Calculated properties

Formula	Symmetry	System	Theory	Remark	Isotropic hyperfine parameter a for ²⁷Al [MHz]	²⁷Al anisotropic hyperfine constant b (A∥ = a + 2b) [MHz]
wurtzite AlN	P63mc	Y on Al's site next to a vacancy of N, charge +2, spin 1/2, about Cs symmetry, nucleus: Al with 3 N at 1.82 to 1.85 Å, with the most spin, mean of 2 alike	r²SCAN on HSE06 geometries	the isotropic part lacks core polarization	79.9	14.6
alpha-Al2O3	R-3c	Zn on Al's site next to a vacancy of Al, charge -2, spin 1, about C1 symmetry, nucleus: Al with 6 O at 1.83 to 1.96 Å, 4.66 Å from the atom with the most spin	PBEsol on HSE06 geometries	the isotropic part lacks core polarization	-8.42	0.52